At the LDA level, a (110)-oriented film of Nb$_4$W$_3$Mo$_4$ intermetallic (roughly 9 angstroms thick, using the ordered phase's crystallographic axes, outermost tungsten atoms replaced by chromium) shows a work function φ of 4.02 eV.
At the HSE06 level, Ti$_7$Al intermetallic (space group Fm$\bar{3}$m) shows a density of states within about 0.4 eV of the Fermi energy of 0.987 states/eV per atom.